Computed values

m-ZrO2, complex of an O vacancy defect and La substituting for Zr, charge +2, spin 1/2, on the O site with 3 Zr at a mean 2.09 Å, about C1 symmetry, nucleus: Zr with 7 O at 2.07 to 2.22 Å, 4.37 Å from the atom with the most spin by HSE06 hybrid DFT (remark: the isotropic part is numerically unsure by about 3 MHz; the isotropic part lacks core polarization) => isotropic component of the ⁹¹Zr hyperfine tensor -4.06 MHz
clean Cu(111) surface, surface Cu atom (bonded to H and 9 Cu; level with the adsorbate-free surface's top heavy atom; one of 3 alike) beside the adsorbed product of the step NH3 → NH2* + H* (NH3 dissociates at a bond to H), surface coverage 1.14 nm⁻² by r2SCAN ΔSCF on r2SCAN+rVV10 geometries (remark: the product may have lower forms) => Cu 2p3/2 binding energy (referenced to the Fermi level, calibrated to one measured line) 932.69 eV, Cu 2p3/2 binding energy shift relative to the substrate peak -0.11 eV, Cu 2p3/2 core-level shift excluding final-state screening, relative to the same line of the substrate -0.15 eV, core-hole screening contribution to the Cu 2p3/2 BE shift relative to the substrate signal 0.04 eV
indium gallium oxide (amorphous, 2 In per 1 Ga), O atom (bonded to 2 In and 1 Ga at 1.79 to 2.43 Å), quenched, defect-free, sample ID 3 by r2SCAN with semicore states (remark: such values missed their lab check; a learned potential made the glass) => ¹⁷O quadrupole coupling constant (C_Q) 5.49 MHz
product complex of the vapor-phase ligand redistribution HfF4 + SiCl(CH3)3 → HfClF3 + SiF(CH3)3, in the singlet electronic state by ωB97X-D3(BJ) => Si-F internuclear distance for the bond formed in going from reactants to products 1.68 angstrom, Mayer bond order of the new Si–F bond made by the reaction 0.77